First-principles data

r2SCAN run on La2Sc3Ga4 (space group P21/c) finished: La-5d N(EF) per eV per La atom = 0.59, La-4f N(EF) per eV per La atom = 0.060, Sc-3d N(EF) per eV per Sc atom = 0.67, Ga-4s N(EF) per eV per Ga atom = 0.012, Ga-4p N(EF) per eV per Ga atom = 0.44
r2SCAN run on Na5PbO5 (space group C2/m) finished: Pb-6s N(EF) per eV per Pb atom = 0.00, Pb-6p N(EF) per eV per Pb atom = 0.006, O-2p N(EF) per eV per O atom = 0.56
r2SCAN run on HfNbMn2 (space group P4/mmm) finished: Hf-5d N(EF) per eV per Hf atom = 0.38, Nb-4d N(EF) per eV per Nb atom = 0.85, Mn-3d N(EF) per eV per Mn atom = 0.25
r2SCAN run on HfZrTiNi2Pd2As4 (space group Pm) finished: As-4p N(EF) per eV per As atom = 0.056
r2SCAN run on TiFePtAl (space group F-43m) finished: Ti-3d N(EF) per eV per Ti atom = 0.35, Fe-3d N(EF) per eV per Fe atom = 0.45, Pt-5d N(EF) per eV per Pt atom = 0.15, Al-3p N(EF) per eV per Al atom = 0.15
r2SCAN run on Y20Ge12C (space group P2/m) finished: Y-4d N(EF) per eV per Y atom = 0.69, Ge-4s N(EF) per eV per Ge atom = 0.007, Ge-4p N(EF) per eV per Ge atom = 0.093, C-2p N(EF) per eV per C atom = 0.15
r2SCAN run on YMg6Ag2 (space group P4/mmm) finished: Y-4d N(EF) per eV per Y atom = 1.20, Ag-4d N(EF) per eV per Ag atom = 0.039
r2SCAN run on Zr2Ta4C3P3 (space group C2/c) finished: Zr-4d N(EF) per eV per Zr atom = 0.30, Ta-5d N(EF) per eV per Ta atom = 0.41, C-2p N(EF) per eV per C atom = 0.053, P-3p N(EF) per eV per P atom = 0.076
r2SCAN run on Fe3Ni (space group Immm) finished: Fe-3d N(EF) per eV per Fe atom = 0.58, Ni-3d N(EF) per eV per Ni atom = 0.96
r2SCAN run on Sm3Zn11 (space group Immm) finished: Sm-5d N(EF) per eV per Sm atom = 1.08, Zn-3d N(EF) per eV per Zn atom = 0.010
r2SCAN run on Ti4Mn (space group I4/m) finished: Ti-3d N(EF) per eV per Ti atom = 1.07, Mn-3d N(EF) per eV per Mn atom = 0.33
r2SCAN run on Y2Co2In2C (space group C2/m) finished: Y-4d N(EF) per eV per Y atom = 0.53, Co-3d N(EF) per eV per Co atom = 0.61, In-5s N(EF) per eV per In atom = 0.027, In-5p N(EF) per eV per In atom = 0.31, C-2p N(EF) per eV per C atom = 0.15